Calculated properties

compound	method	remark	nearest-neighbour distance to N at the saddle point for the most facile hop [Å]	saddle-point height over the outermost atom of the clean surface, lowest-energy hopping path [Å]	Bader charge at the transition state of the lowest-barrier hop [e]	magnitude of the adatom's Hirshfeld magnetic moment (spin only) at the easiest hop's transition state [μ_B]
single Cr adatom on monolayer h-BN	r2SCAN+rVV10	-	2.99	2.70	0.10	5.67
single germanium adatom on a bare GaN(10-10) surface	r2SCAN+rVV10	a lower site may have been missed	1.90	1.62	0.51	0.08